1. substitutional Al at a top-layer Si site of the Si-terminated NbSi₂(10-12) surface: rev-vdW-DF2 height of Al above the clean surface's top atoms 0.18 Å, displacement of Al from the lattice site 0.19 Å, distance from Al to the nearest Si 2.57 Å, distance from Al to the nearest Nb 2.75 Å, Bader charge of Al 0.53 e, largest displacement of a host atom 0.08 Å
2. Al in place of one Ru atom 2.1 Å below the Al/Ru-terminated RuAl(110) surface: rev-vdW-DF2 height of Al above the clean surface's top atoms -1.93 Å, displacement of Al from the lattice site 0.18 Å, distance from Al to the nearest Ru 2.58 Å, distance from Al to the nearest Al 2.69 Å, Bader charge of Al 1.22 e, largest displacement of a host atom 0.36 Å
3. substitutional Al at the Si site 5.1 Å below the Si/Ti-terminated Ti₅Si₃(0001) surface: rev-vdW-DF2 height of Al above the clean surface's top atoms -5.10 Å, displacement of Al from the lattice site 0.04 Å, distance from Al to the nearest Ti 2.61 Å, distance from Al to the nearest Si 2.90 Å, Bader charge of Al -0.92 e, largest displacement of a host atom 0.08 Å
4. Al in place of one Co atom 3.8 Å below the Si-terminated CoSi2(111) surface: rev-vdW-DF2 height of Al above the clean surface's top atoms -3.64 Å, displacement of Al from the lattice site 0.14 Å, distance from Al to the nearest Si 2.50 Å, Bader charge of Al 1.61 e, largest displacement of a host atom 0.37 Å
5. substitutional Al at a site 3.9 Å below the Pd(100) surface: rev-vdW-DF2 height of Al above the clean surface's top atoms -3.88 Å, displacement of Al from the lattice site 0.00 Å, distance from Al to the nearest Pd 2.72 Å, Bader charge of Al 1.82 e, largest displacement of a host atom 0.05 Å
6. substitutional Al at the Ni site 4.0 Å below the Ni/Si-terminated NiSi(111) surface, unit cell with b < a < c: rev-vdW-DF2 height of Al above the clean surface's top atoms -3.87 Å, displacement of Al from the lattice site 0.14 Å, distance from Al to the nearest Si 2.44 Å, distance from Al to the nearest Ni 2.58 Å, Bader charge of Al 1.86 e, largest displacement of a host atom 0.24 Å
7. Si-terminated tetragonal MoSi₂(112) with one Mo atom 3.1 Å below the surface replaced by Al: rev-vdW-DF2 height of Al above the clean surface's top atoms -3.13 Å, displacement of Al from the lattice site 0.06 Å, distance from Al to the nearest Si 2.60 Å, distance from Al to the nearest Mo 3.13 Å, Bader charge of Al 1.56 e, largest displacement of a host atom 0.26 Å
8. Al in place of one Si atom 0.6 Å below the Ni-terminated δ-Ni2Si(100) surface, axes b < a < c: rev-vdW-DF2 height of Al above the clean surface's top atoms -0.70 Å, displacement of Al from the lattice site 0.13 Å, distance from Al to the nearest Ni 2.34 Å, Bader charge of Al 1.64 e, largest displacement of a host atom 0.15 Å
9. Al substituting for one Ti atom 4.6 Å beneath the Si/Ti-terminated (131) surface of C54 TiSi₂, lattice parameters a < b < c: rev-vdW-DF2 height of Al above the clean surface's top atoms -4.57 Å, displacement of Al from the lattice site 0.03 Å, distance from Al to the nearest Si 2.59 Å, Bader charge of Al 1.49 e, largest displacement of a host atom 0.19 Å
10. Al in place of one Mo atom 1.4 Å below the Mo(100) surface: rev-vdW-DF2 height of Al above the clean surface's top atoms -1.31 Å, displacement of Al from the lattice site 0.13 Å, distance from Al to the nearest Mo 2.83 Å, Bader charge of Al 0.65 e, largest displacement of a host atom 0.52 Å
11. Al in place of one N atom in the top plane of the N-terminated ε-TaN(10-11) surface, Al displaced from the lattice site after relaxation: rev-vdW-DF2 (remark: metastable, as the impurity lies lower away from the site) height of Al above the clean surface's top atoms 0.91 Å, displacement of Al from the lattice site 1.98 Å, distance from Al to the nearest N 2.02 Å, Bader charge of Al 0.40 e, largest displacement of a host atom 0.12 Å
12. substitutional Al at a lattice site 0.8 Å below the stepped Ru(10-15) surface: rev-vdW-DF2 height of Al above the clean surface's top atoms -0.58 Å, displacement of Al from the lattice site 0.23 Å, distance from Al to the nearest Ru 2.65 Å, Bader charge of Al 1.52 e, largest displacement of a host atom 0.05 Å